Simulation summary

| compound | case | method | ¹⁴N NQCC [MHz] | spin density integrated over the atom's Voronoi cell [electrons] |
|---|---|---|---|---|
| w-aluminium nitride | Hf-for-Al substitution neighboring an Al-site vacancy, charge 0, spin 1, about Cs symmetry, nucleus: N with 4 Al at 1.89 to 1.90 Å, 2.9 Å from the atom with the most spin, mean of 2 alike | r2SCAN on HSE06 geometries | 0.05 | 0.042 |